First-principles data

compound  symmetry  case  theory  remark  result  experiment
potassium oxide K$_2$O$_2$  C2/m  -  r2SCAN+rVV10  -  formation energy -1.23 eV per atom  K2O2 (Cmce): formation enthalpy -494.1 kJ/mol (298.15 K)
Rh$_2$ZnO$_4$ spinel  -  -  evGW0 from r2SCAN  -  least direct gap by evGW0 2.57 eV  band gap 2.2 eV (spinel, approximate)
magnesium hafnium fluoride MgHfF$_6$  R$\bar{3}$  -  r2SCAN, of the electrons alone, at long wavelengths  -  birefringence 0.004; refractive index 1.444  -
barium palladium bromide BaPdBr$_6$  R$\bar{3}$  -  r²SCAN  -  volume 32.5 Å³ per atom  -
LuMgF5  C2/c  -  HSE06, on the structure from r2SCAN, of the electrons alone, at long wavelengths  -  refractive index in HSE06 1.419; birefringence in HSE06 0.011  -
barium lead zirconium oxide Ba$_2$PbZrO$_6$  P4/nbm  -  r²SCAN  -  electronic permittivity 5.31; lowest optical vibration at Γ 31 cm⁻¹; highest vibration at Γ, with the longitudinal shift 776 cm⁻¹; mean frequency of the polar vibrations 139 cm⁻¹  -
BaLaAgCl6  P3  -  r2SCAN+rVV10  -  volume 25.4 Å³ per atom  -
Tl$_2$GeSe$_2$  R$\bar{3}$m  -  r2SCAN+rVV10  -  calculated band gap 0.00 eV  -
SrCd2Ge2  I4/mmm  -  GGA-PBEsol  -  resistivity at 300 K of a square wire 8 nm wide 47.8 μΩ cm  -
Sr2GeO4  Pna21  -  r²SCAN  -  static dielectric constant 12.5  -
ZnScAlO4  R3m  -  r²SCAN  -  magnetic moment 0.00 μB per atom  -
VSi2  I4/mmm  -  r²SCAN  -  magnetic moment 0.00 μB per atom  -
wurtzite GaAs  P6$_3$mc  -  r2SCAN+rVV10  -  density 5.34 g/cm³; energy above competing phases 12 meV/atom; cohesive energy 3.48 eV/atom  GaAs (F-43m): cohesive energy 156 kcal/mol; GaAs (zincblende, F-43m): density 5.32 g/cm³ (300 K)
Nd$_5$Li$_{16}$S$_4$Cl$_{23}$  F$\bar{4}$3m  -  HSE  4f levels left out  calculated band gap 4.53 eV  -
Ti$_2$CBr$_2$  P$\bar{3}$m1  -  PBEsol with the coupling to phonons  -  Sommerfeld coefficient γ 3.20 mJ/(mol K²)  -
Bi$_2$RbO$_2$F$_3$  Cmcm  -  r²SCAN  -  formation energy -2.16 eV per atom  -
Tl2HgSnTe4  I-42m  -  r2SCAN+rVV10  without LO-TO splitting  highest zone-center phonon 186 cm⁻¹  -
sodium rhenium nitride NaReN$_2$  R3m  -  r²SCAN  -  density 9.38 g/cm³; energy above competing phases 10 meV/atom; cohesive energy 5.03 eV/atom  -
Ba2Mg3Zn  R-3m  -  r2SCAN+rVV10  -  formation energy -0.07 eV per atom  -
molybdenum technetium aluminum boride MoTc$_3$Al$_2$B$_4$  Amm2  wavelength: 633, thickness: 10  r2SCAN, from the optical spectrum  -  plasma energy of the free electrons 3.14 eV  -
cesium calcium chloride Cs$_3$Ca$_2$Cl$_7$  I4/mmm  -  r2SCAN+rVV10  -  magnetic moment 0.00 μB per atom  -
cubic Laves phase Mg$_2$Th  -  -  GGA-PBEsol  -  coherence length without defects 260 nm; product of λ and the phonons' mean square energy 73 meV²; spread of the superconducting gap over the Fermi surface 51 %; London penetration depth without defects 67 nm; logarithmic mean energy of the phonons that couple 7.0 meV  -
cesium indium sulfide CsInS$_2$  C2/c  -  HSE  -  calculated band gap 3.36 eV  -
Ru$_3$Zr$_3$As$_2$P  P$\bar{6}$2m  -  r²SCAN  -  volume 16.0 Å³ per atom  -
cesium lithium chloride CsLi$_2$Cl$_3$  I4/mmm  -  r2SCAN+rVV10  -  volume 23.5 Å³ per atom  -
ordered Mg$_{0.4}$Zn$_{0.6}$Pd  P4/mmm  -  r²SCAN  -  density 8.83 g/cm³; energy above competing phases 14 meV/atom; cohesive energy 3.48 eV/atom; states at Fermi level 0.27 per eV per atom  -
intermetallic YbHgPb  P6$_3$/mmc  -  r²SCAN  -  formation energy -0.41 eV per atom  -
KSbSe2  R-3m  -  r²SCAN  -  electronic permittivity 9.29; lowest optical vibration at Γ 40 cm⁻¹; highest vibration at Γ, with the longitudinal shift 201 cm⁻¹  -
Li2MgTiO3  R3m  -  r²SCAN  -  density 3.59 g/cm³; energy above competing phases 150 meV/atom; cohesive energy 4.96 eV/atom  -
K2PdBr4  P4/mmm  -  r²SCAN  -  change of the mean refractive index with pressure 53.41 10⁻³ per GPa; largest stress-optic coefficient 28.86 per TPa; largest acousto-optic figure of merit for longitudinal sound 79.2 10⁻¹⁵ s³/kg  -
rubidium nickel fluoride Rb$_2$NiF$_6$  Fm$\bar{3}$m  -  G0W0 with spin-orbit coupling  -  calculated band gap 5.87 eV  -
SbOBr  P2$_1$  -  r2SCAN+D4  -  formation energy -1.11 eV per atom  -